Task: estimate the GAM result for VCr3Se3S3 (space group P1) (remark: not the ground state).
Answer: net magnetization 1.10 μB per atom

Q: What does PBEsol give for YAu<sub>2</sub>Si<sub>2</sub> (space group I4/mmm, No. 139) (cell parameters taken from YCu<sub>2</sub>Si<sub>2</sub>) (remark: without LO-TO splitting)?
A: The ω<sub>max</sub>(Γ) is 654 cm⁻¹.